First-principles data

compound, space group, method, calculated band gap [eV]
Sc₄MgCu, #123, DFT (r2SCAN), 0.00
C₉H₁₂ClN₃O₄, #2, r2SCAN+rVV10, 2.43
Fr₂MgSe₂, #72, hybrid DFT (HSE06), 2.80
CsBiHgBr₆, #149, hybrid DFT (HSE06), 3.48
Na3ZnH5, I4/mcm, hybrid DFT (HSE06), 4.45
BaAu₂SbSe₄, #23, hybrid DFT (HSE06), 0.00
Zr2CoNi, P-1, DFT (r2SCAN), 0.00
La₂Rh₂Al, #64, DFT (r2SCAN), 0.00
Y2Cu2B2CN, P4mm, DFT (r2SCAN), 0.00
Li3U3VSe8, R-3m, hybrid DFT (HSE06), 0.65
La₅Sn₃P, #193, DFT (r2SCAN), 0.00
Co₇Ni₂Ir, #12, hybrid DFT (HSE06), 0.00
Mg30MnFeO32, P4/mmm, hybrid DFT (HSE06), 3.78
KV(CO3)(PO4), P21, r2SCAN+U, 1.59
Li2PbMgO4, I-4m2, hybrid DFT (HSE06), 2.53
CsAsPo₂, #166, hybrid DFT (HSE06), 0.42